Computed values

Fr2PtH2 (I4/mmm), Co substituting for Pt, 1 in 5 / PBEsol+SOC (remark: doubtful: the moment doesn't fit the electron count, so bands are partly filled on this k-mesh) / net spin magnetic moment per cell 1.112 Bohr magnetons / maximum atom-resolved spin moment 1.284 Bohr magnetons / maximum on-site orbital magnetic moment (absolute value) 0.324 Bohr magnetons
Na5NpO6 (C2/m), neutral Np antisite on the Na site (Np_Na) (site 2 of 3), 36-atom cell / LDA+U / net spin magnetic moment per cell 6 Bohr magnetons / maximum atom-resolved spin moment 2.414 Bohr magnetons
α-K3NiO2, Ni-site Ag (Ag_Ni), 1 in 4 / HSE (remark: doubtful: two programs disagree under PBEsol) / net spin magnetic moment per cell 3 Bohr magnetons
silicon(IV) oxide (C2/m), Si-site Mg (Mg_Si) (site 1 of 2), 1 in 12 / LDA / net spin magnetic moment per cell 2.001 Bohr magnetons / maximum atom-resolved spin moment 0.225 Bohr magnetons
strontium dialuminate (C2/c), Al-site Zr (Zr_Al) (site 1 of 2), 1 in 8 / r²SCAN / net spin magnetic moment per cell 1 Bohr magnetons
Tl4Br3At (Cmmm), Zn substituting for Tl (next to 2 At and 4 Br), 1 in 16 / r2SCAN+rVV10 / net spin magnetic moment per cell 1 Bohr magnetons / maximum atom-resolved spin moment 0.393 Bohr magnetons
wurtz-stannite Cu2CdSiS4, Cu-site Zr (Zr_Cu), 25% Zr / GGA-PBEsol (remark: doubtful) / net spin magnetic moment per cell 0.159 Bohr magnetons / maximum atom-resolved spin moment 0.051 Bohr magnetons
LaAuO3 (P2_1/m), Au-site Co (Co_Au), 1 in 6 / r2SCAN+rVV10 / net spin magnetic moment per cell 2 Bohr magnetons / maximum atom-resolved spin moment 1.732 Bohr magnetons
FrAg2CuSe2 (C2/m), Ag-site Mg (Mg_Ag), 1 in 8 / GGA-PBEsol (remark: doubtful) / net spin magnetic moment per cell 0.303 Bohr magnetons / maximum atom-resolved spin moment 0.026 Bohr magnetons
Sc4Al3N7 (Cm), neutral Sc vacancy (V_Sc) (site 1 of 4), 42-atom cell / vdW-DF-cx (remark: doubtful: the moment doesn't fit the electron count, so bands are partly filled on this k-mesh) / net spin magnetic moment per cell 0.586 Bohr magnetons / maximum atom-resolved spin moment 0.052 Bohr magnetons
WMo2VTe8 (P-6m2), neutral vanadium antisite on the Te site (site 1 of 4), 36-atom cell / r²SCAN / net spin magnetic moment per cell 3.913 Bohr magnetons / maximum atom-resolved spin moment 1.473 Bohr magnetons
CaRuO4 (I4_1), neutral Cu at an interstitial site (Cu_i), 24-atom cell / PBEsol+U / net spin magnetic moment per cell 0.997 Bohr magnetons / maximum atom-resolved spin moment 0.905 Bohr magnetons
vanadium(IV) selenide, Se-site As (As_Se) in a sheet, 1 in 24 / LDA (remark: doubtful: the moment doesn't fit the electron count, so bands are partly filled on this k-mesh) / net spin magnetic moment per cell 6.662 Bohr magnetons / maximum atom-resolved spin moment 0.610 Bohr magnetons
K3CaHP2O8 (C2/m), P-site Si (Si_P), 1 in 8 / r2SCAN+rVV10 / net spin magnetic moment per cell 0.979 Bohr magnetons / maximum atom-resolved spin moment 0.246 Bohr magnetons
digallium trisulfide (I4_1md), Ga-site Ge (Ge_Ga), 1 in 16 / LDA / net spin magnetic moment per cell 0.999 Bohr magnetons / maximum atom-resolved spin moment 0.141 Bohr magnetons
Zr6CI12 (R-3), neutral H at an interstitial site (H_i), 38-atom cell / AK13 / net spin magnetic moment per cell 1 Bohr magnetons / maximum atom-resolved spin moment 0.238 Bohr magnetons
corundum-type diindium trioxide, In-site Na (Na_In), 1 in 16 / r²SCAN / net spin magnetic moment per cell 2 Bohr magnetons / maximum atom-resolved spin moment 0.282 Bohr magnetons
ordered HfS1.5Se0.5 (P3m1), S-site As (As_S) (site 1 of 6), 4.17% As / GGA-PBEsol (remark: doubtful: the moment doesn't fit the electron count, so bands are partly filled on this k-mesh) / net spin magnetic moment per cell 0.554 Bohr magnetons / maximum atom-resolved spin moment 0.211 Bohr magnetons
Cs2RhF4Cl2 (I4/mmm), neutral Cl vacancy (V_Cl), 36-atom cell / r²SCAN / net spin magnetic moment per cell 3 Bohr magnetons / maximum atom-resolved spin moment 0.604 Bohr magnetons
CaTi2O4-type magnesium aluminium oxide, Mg-site Nb (Nb_Mg), 1 in 10 / r²SCAN / net spin magnetic moment per cell 1 Bohr magnetons / maximum atom-resolved spin moment 0.598 Bohr magnetons
MgHgS2 (R-3m), Sb substituting for S, 1 in 14 / r²SCAN / net spin magnetic moment per cell 0.999 Bohr magnetons / maximum atom-resolved spin moment 0.309 Bohr magnetons
GaAl5As4Sb2 (P3m1), neutral As vacancy (site 3 of 4), 48-atom cell / HSE (remark: doubtful) / net spin magnetic moment per cell 0.500 Bohr magnetons / maximum atom-resolved spin moment 0.039 Bohr magnetons
beta-zinc molybdenum oxide, O-site Ge (Ge_O) (2-fold site), 12.5% Ge / TM / net spin magnetic moment per cell 2 Bohr magnetons / maximum atom-resolved spin moment 1.448 Bohr magnetons
stannite-type AZTS, Ag-site Cr (Cr_Ag), 10% Cr / HSE / net spin magnetic moment per cell 5 Bohr magnetons / maximum atom-resolved spin moment 4.029 Bohr magnetons
calcium wolframate (C2/c), W-site Sb (Sb_W), 1 in 4 / PBEsol+SOC / net spin magnetic moment per cell 0.998 Bohr magnetons / maximum atom-resolved spin moment 0.169 Bohr magnetons / maximum on-site orbital magnetic moment (absolute value) 0.002 Bohr magnetons
Al6P2AsSb3 (P3m1), Sb-site Sn (Sn_Sb) (site 1 of 3), 1 in 12 / GGA-PBEsol (remark: doubtful: the moment doesn't fit the electron count, so bands are partly filled on this k-mesh) / net spin magnetic moment per cell 0.556 Bohr magnetons / maximum atom-resolved spin moment 0.083 Bohr magnetons
NaHCN2 (Pbcm), neutral N vacancy (V_N) (3-fold site), 40-atom cell / r2SCAN+rVV10 / net spin magnetic moment per cell 1 Bohr magnetons / maximum atom-resolved spin moment 0.187 Bohr magnetons
InGa5N3As3 (P3m1), N-site Si (Si_N) (site 1 of 3), 1 in 12 / r2SCAN+rVV10 (remark: doubtful: the moment doesn't fit the electron count, so bands are partly filled on this k-mesh) / net spin magnetic moment per cell 0.734 Bohr magnetons / maximum atom-resolved spin moment 0.085 Bohr magnetons
juangodoyite Na2CuC2O6 (P21/c), Hg substituting for Na, 1 in 8 / r²SCAN / net spin magnetic moment per cell 3 Bohr magnetons / maximum atom-resolved spin moment 0.632 Bohr magnetons
Cd6SSe2Te3 (C222), Se-site Sb (Sb_Se), 1 in 4 / DD-r2SCANH (remark: doubtful) / net spin magnetic moment per cell 1 Bohr magnetons
YI3, Hf substituting for Y in a sheet, 1 in 8 / vdW-DF-cx / net spin magnetic moment per cell 1 Bohr magnetons / maximum atom-resolved spin moment 0.690 Bohr magnetons
manganese monoselenide (I-4m2), Mn-site Fe (Fe_Mn), 1 in 16 / r2SCAN+rVV10 / net spin magnetic moment per cell 1 Bohr magnetons / maximum atom-resolved spin moment 4.361 Bohr magnetons